Simulation summary

Q: What does TASK give for Ga on Si's site near the interface of SiO2 on the polar faces of Al0.25Ga0.75N (2.3 Å into the amorphous SiO2 from interface 1, the metal face, (0001), of Al0.25Ga0.75N against SiO2, at a site bonded to 4 O) (remark: one site in one model; one charge is only metastable; includes a wider rearrangement of the stack; the same calculation in HSE06 missed its lab check)?
A: The Et − Ev (0/-1), Al0.25Ga0.75N is -0.31 eV.

Task: estimate the r2SCAN result for a •N≡Ga2Al dangling bond with an added F, near the interface of Si3N4 on polar-face Al0.25Ga0.75N (1.1 Å into the Al0.25Ga0.75N from interface 2, the N face, (000-1), of Al0.25Ga0.75N against Si3N4) (remark: one site in one model; a lower structure may be missing; the passivant doesn't stay bonded at the defect; the defect moves or rebonds away from this site; its depth differs with its charge; the same calculation in HSE06 missed its lab check).
Answer: Et − Ev (-1/-2), Al0.25Ga0.75N 1.69 eV

Q: What does HSE06 give for substitutional Ga on the Al site near the interface of Al2O3 on Al0.25Ga0.75N(0001) (4.8 Å into the amorphous Al2O3 from interface 1, the Ga face, (0001), of Al0.25Ga0.75N against Al2O3, at a site bonded to 4 O) (remark: one site in one model; one charge is only metastable; the glass itself may hold the carrier; this method missed its lab check)?
A: The Et − Ev (0/-1), Al0.25Ga0.75N is 4.19 eV, the depth of the (0/-1) level below the Al0.25Ga0.75N conduction band minimum is -0.47 eV, the (0/-1) charge transition level above the VBM of amorphous Al2O3 is 4.79 eV, the trap depth below the conduction band of amorphous Al2O3, 0/-1 transition is 0.64 eV, the Et − Ev (0/-2), Al0.25Ga0.75N is 3.79 eV and the depth of the (0/-2) level below the Al0.25Ga0.75N conduction band minimum is -0.08 eV.